PBEsol predicts that a hafnium dopant on a molybdenum site in MoP (space group P3m1) (1 in 18) has an average DOS within approximately ±0.4 eV of the Fermi level of 0.420 states/eV per atom.
r2SCAN gives a nickel dopant on an iron site (next to 4 Al and 8 Fe) in ordered Fe3Ga0.5Al0.5 (space group P4/mmm) (8.33% Ni) an average DOS within approximately ±0.4 eV of the Fermi level of 0.469 states/eV per atom, an electron spin polarization in an energy window around EF of -42.81 %, a total spin magnetic moment of the cell of 27.07 μB and a maximum local spin moment of 2.636 μB.